Calculated properties

We ran DFT (r2SCAN) on a neutral Ba vacancy in BaZnAlSi2 in I-4m2 (25-atom cell) and found that its mean outward shift of the defect site's first shell of neighbours is -0.071 Å and its largest shift of a host atom is 0.144 Å.

We ran rVV10 on a neutral missing S atom (next to 3 Sb) in rhombohedral CrSb$_3$S$_8$ in R$\bar{3}$m (24-atom cell) and found that its mean outward shift of the defect site's first shell of neighbours is -0.100 Å and its largest shift of a host atom is 0.224 Å.

When neutral Ru on the Al site in cubic RuRhAlSi in F$\bar{4}$3m (32-atom cell) is calculated with DFT (r2SCAN), the mean outward shift of the defect site's first shell of neighbours is 0.049 Å and the largest shift of a host atom is 0.094 Å.

We ran DFT (r2SCAN) on a neutral missing Pd atom in monoclinic YPd$_4$Ga$_8$ in C2/m (26-atom cell) and found that its mean outward shift of the defect site's first shell of neighbours is -0.095 Å and its largest shift of a host atom is 0.192 Å.